{"formula": "rhombohedral Ti₄NbN₅", "sg": "No. 166", "case": "+1.6% uniaxial strain along [0001], other dimensions held", "xc": "PBEsol", "mean nearest-neighbour (NN) spacing [Å]": 2.122, "minimum first-shell coordination distance d_min of Nb [Å]": 2.204, "first-shell Nb bond distance (max.) [Å]": 2.204}
{"formula": "defect chalcopyrite ZnIn₂Te₄", "case": "-0.5% biaxial strain in the (001) plane", "xc": "PET-OMAD-S (machine-learned potential)", "strain energy [meV atom⁻¹]": 0.198, "average in-plane normal stress (+ tensile, − compressive) [GPa]": -0.210}